Task: estimate the transition-state theory on HSE06-D3(BJ)//r²SCAN+rVV10 result for the reaction O-AlMe2* + NH2 → O-AlMe(CH2)* + NH3 (hydrogen abstraction by a radical; following O-H* + AlMe3 → O-AlMe2* + CH4; the grafted Al is bonded to one O and one OH of the surface) on OH-terminated α-cristobalite SiO₂(101) with 4.9 OH nm⁻² as single silanols (calculated in a cell of 1.63 square nanometers) (remark: not checked against measurements; depends by tenths of an eV on whether the radical is hydrogen-bonded; depends on whether the radical takes a hydrogen bond).
Answer: common logarithm of the rate coefficient in s⁻¹ for reaction from the adsorbed state at T = 300 °C 10.9 and common logarithm of the rate coefficient in s⁻¹ for reaction from the adsorbed state at T = 400 °C 11.0